DFT results

Within HSE06+D3, an ultrathin sheet of rhombohedral Ga₂I₆Sn (R3, rhombohedral) (1-layer slab) is found to have a cleavage energy of 0.11 J/m².